First-principles data

Mo₄W₃Ta (Immm), (010) face, 11.2 Å film
functional: GGA-PBEsol
theoretical band gap Eg: 0.00 eV

CdNaRbO₂ (C2/c), (001) face, 4.8 Å film
functional: HSE
theoretical band gap Eg: 2.18 eV

Al₆CuPt₃ (P3m1), (112̄0) face, 8.4 Å film
functional: mBEEF
theoretical band gap Eg: 0.00 eV

Pd8Au (I4/mmm), (100) surface, 12.4 Å film
functional: r²SCAN
theoretical band gap Eg: 0.00 eV

Sn₃Ge₂Si (I4̄m2), (100) face, 4.3 Å film, hydrogen-capped
functional: HSEsol
theoretical band gap Eg: 2.27 eV

MgRhPdZn (F-43m), (110) surface, 4.3 Å film
functional: r²SCAN+SOC
theoretical band gap Eg: 0.00 eV

Pd₂ScY, (110)-oriented slab, about 7 Å thick
functional: r²SCAN
theoretical band gap Eg: 0.00 eV

Sn₃Se₃S (P2₁/m), 2D slab, 1 layer
functional: HISS
theoretical band gap Eg: 0.91 eV

Cu₄LaSi₂ (P2/m)
functional: GGA-PBEsol
theoretical band gap Eg: 0.00 eV

Zn₂HgS₃ (Cmc2₁), (110) face, 7.6 Å film
functional: GAM
theoretical band gap Eg: 2.14 eV

AgPd₂Sc₄ (R3̄m), (0001) face, 22.2 Å film
functional: r²SCAN
theoretical band gap Eg: 0.00 eV

W (Pm3̄n), (110) face, 15.1 Å film
functional: HSE
theoretical band gap Eg: 0.00 eV
observed: bulk W (β, Pm-3n): band gap 0 eV (a metal, no gap)

Rh₇Cr₃ (C2/m), (100) face, 13.2 Å film
functional: vdW-DF-cx
remark: not the ground state
theoretical band gap Eg: 0.00 eV

Bi2Si2O7 (C2/m), (110) surface, 11.1 Å film
functional: GGA-PBEsol
theoretical band gap Eg: 2.90 eV

VMn2Zn (P4/mmm), (110) surface, 6.2 Å film
functional: EV93
remark: doubtful
theoretical band gap Eg: 0.00 eV

Hg2MnTcF12 (C2/m)
functional: DFT-LDA
remark: doubtful: the cells may be in different spin or electronic states, so their differences needn't come from the stated change
theoretical band gap Eg: 0.00 eV